Calculated properties

Task: estimate the r2SCAN result for LaAgZn2 (R3m).
Answer: resistivity at 300 K 69.3 μΩ cm

Task: estimate the GFN1-xTB (tight binding) result for GeSi4C (Cm).
Answer: volume 18.6 Å³ per atom

Q: What does vdW-DF-cx give for Sr2YFeO6 (Fm-3m) (remark: not the ground state; doubtful: it includes the strain energy of another functional's geometry)?
A: The energy of formation is -2.80 eV per atom.

Task: estimate the r2SCAN result for NaAg2YCl6 (R-3).
Answer: energy of formation -1.73 eV per atom

Q: What does LDA give for BiN2F5 (Immm) (+3.6% shear strain between [010] and [100]) (remark: doubtful: it relaxed to a cell whose proportions differ from the given one's by over 8%; without LO-TO splitting)?
A: The top optical phonon is 2302 cm⁻¹.

Q: What does PET-OMat-S (machine-learned potential) give for Y3MoRu4 (P4/mmm)?
A: The energy of formation is -0.13 eV per atom.

Q: What does PBEsol give for Mg3Zn3S2Se4 (Cm)?
A: The lowest optical phonon at the zone centre (negative if imaginary) is 49.77 cm⁻¹, the mean electronic relative permittivity is 5.631 and the long-wavelength refractive index (mean over directions) is 2.373.

Q: What does rev-vdW-DF2 give for Cu2In4SbPSe4 (C222)?
A: The computed band gap is 0.00 eV.